crystal	system	method	remark	result
B substituting for Si at the metastable form of the coincidence interface of Si-terminated NiSi2(111) with N-terminated TiN(111)	0.88 nm² of interface per solute atom, surface cell ratio 7:12, relative rotation 10.9°, residual TiN strain -2.8% / -2.8%	RPBE	the same calculation in r2SCAN missed its lab check; an idealized interface, with no sites tried inside the TiN; the clean interface may be only metastable; the fracture surfaces are metastable; the conductor would break within itself first	Rice-Wang change in the work of separation per solute atom (negative if embrittling) (solute on the NiSi2 fracture surface) 0.89 eV
a-In–Ga–Zn–O with cation ratio In:Ga:Zn = 1:3:6	O atom (bonded to 2 In and 2 Zn at 1.97 to 2.12 Å), quenched, defect-free, sample ID 6	LAK on r2SCAN geometries	such values missed their lab check; a learned potential made the glass	quadrupole coupling C_Q of ¹⁷O -2.72 MHz
α-cristobalite SiO₂(101) slab bearing 4.9 single silanols (≡Si-OH) per square nanometer of surface	band of the skeletal bend at C bonded to O and Ru (mixed with the skeletal bend at Ru bonded to seven C and O; antisymmetric Ru-C stretch of C bonded to O and Ru; the 2nd highest in wavenumber of 3 such; one mode per cell) at the reacting site before the step O-Ru(C5H5)(CO)2* + H2O → O-Ru(OH)(CO)2* + CpH (earlier: RuCpEt(CO)2 binds at O-H and loses Et as C2H6), 1.6 nm² supercell	r2SCAN+rVV10	not checked against measurements	infrared intensity (per cell, field normal to the surface) 0.0 km/mol
MoF₅(ads) → MoF₄(ads) + F(ads) on Mo₃Si(110) (Si termination, Mo precoverage 17.7 nm⁻²)	1.35 nm² surface supercell	harmonic transition-state theory on rev-vdW-DF2	this method missed its lab check on clean surfaces' barriers; an adsorbed state may be short-lived; it may split as it lands; may be too fast, as any rise to the separated fragments isn't counted; further bonds break past the saddle	log10 of the forward rate constant in s⁻¹ (200 °C) 12.5; log10 of the forward rate constant in s⁻¹ (300 °C) 12.5; log10 of the forward rate constant in s⁻¹ (400 °C) 12.5
clean monoclinic ZrO₂(-111)	reaction Zr(NMe2)4 → Zr(NMe2)3* + NMe2* (dissociative adsorption), 1.33 nm² surface cell	RPBE//r2SCAN+rVV10	not checked against measurements	adsorption energy before reaction (negative if bound) 0.01 eV; reaction energy (from the separated reactants to the product, at the best site found) -0.45 eV
SiH₂Cl₂ adsorbed on fluorinated wurtzite ZnO(0001), with 5.6 bridging F per nm²	adsorbed as the whole molecule, 0.92 per square nanometre	r2SCAN+rVV10	the slab has an unscreened polarization field; at best metastable, as a reacted form is lower in r2SCAN+rVV10; a bond of the surface opens	net Bader charge on the adsorbate 0.25 e; vacuum level shift on adsorption 0.24 eV
am-HfO₂ with a surface F concentration of 6.7 at./nm²	surface Hf atom (bonded to 5 O and F, and to C of the adsorbate; 3.3 Å below the adsorbate-free surface's top heavy atom) beside intact adsorbed AlEt3, 0.84 nm⁻² coverage	PBEsol ΔSCF on r2SCAN+rVV10 geometries	its lab check passed, but had no case like this; one small patch, and a learned potential made the glass; the surface is metastable, as it has a lower form; its calibration, in a metal, may not carry over; less sure for a transition metal in a compound	core-level Hf 4f7/2 binding energy (from the vacuum level of the adsorbate-free surface, calibrated to one measured line) 22.18 eV
reaction of NH₂OH with SiH(GeH₃)₃ in water to give SiH(GeH₃)₂(ONH₂) and GeH₄	purely implicit solvation in pure water, undissociated molecules at 1 M	ωB97M-V/C-PCM//B3LYP-D4	checked against only a few measurements	Gibbs energy of reaction at 25 °C -44.0 kJ/mol